Calculated properties

Crystal  Space group  System  Theory  Energy relative to the rutile structure [meV/atom]
rutile stannic oxide  P42/mnm  initial symmetry Pnnm  MS2  0.000